Calculated properties

compound  space group  system  theory  result
NaCl-type tin monoselenide  -  biaxial ε∥ = +1.5%, (111) plane  DFT (PBEsol)  E_strain 2.750 meV per atom; mean in-plane normal stress in the tension-positive convention 1.128 GPa
TaPt₂Ni  I4/mmm, no. 139  uniaxial [001] strain of +2%  MACE-MPA-0 (machine-learned potential)  E_strain 4.575 meV per atom; uniaxial tensile stress (negative in compression) 5.020 GPa
Ti3Ta2NbGe4  Amm2  +2% biaxial strain in the (001) plane, other dimensions held  PET-MAD-S 1.6 (machine-learned potential)  E_strain 12.61 meV per atom; mean in-plane normal stress in the tension-positive convention 5.993 GPa
Zr₂Pt₂GaBi  I4̄2d, no. 122  biaxial ε∥ = +2%, (110) plane  PET-OMAD-S (machine-learned potential)  E_strain 11.46 meV per atom; mean in-plane normal stress in the tension-positive convention 4.195 GPa
TaAs2  C2/m  -3% uniaxial strain along [010]  DFT (r2SCAN)  E_strain 10.99 meV per atom; uniaxial tensile stress (negative in compression) -6.583 GPa
spinel ZnGa2O4  Fd-3m  +1% biaxial strain in the (001) plane  GFN1-xTB (tight binding)  E_strain 0.707 meV per atom; mean in-plane normal stress in the tension-positive convention 0.944 GPa
Bi₂TeO₆  Cmce, no. 64  uniaxial [010] strain of +2%  DFT (r2SCAN)  E_strain 1.552 meV per atom; uniaxial tensile stress (negative in compression) 2.240 GPa
In₅SnSb₂AsTe  P1, no. 1  biaxially strained by +3% in the (001) plane, cell otherwise fixed  DFT (PBEsol)  E_strain 16.66 meV per atom; mean in-plane normal stress in the tension-positive convention 2.486 GPa
C₈H₆S₂  P2₁/c, no. 14  shear strain of +2.4% between the [001] and [010] directions  r²SCAN+D3(BJ)  E_strain 0.132 meV per atom; shear stress σs 0.155 GPa
MnCoNi₁₄  Amm2, no. 38  uniaxial [010] strain of -2.4%  MEAM (force field)  E_strain 5.431 meV per atom; uniaxial tensile stress (negative in compression) -6.875 GPa
SiCoGe  Pnma, no. 62  under uniaxial strain of +2% in the [010] direction, other dimensions fixed  PET-OMat-S (machine-learned potential)  E_strain 3.237 meV per atom; uniaxial tensile stress (negative in compression) 3.443 GPa
BaMn2Ge2  I4/mmm  +1% biaxial strain in the (001) plane  DFT (PBEsol)  E_strain 1.149 meV per atom; mean in-plane normal stress in the tension-positive convention 0.929 GPa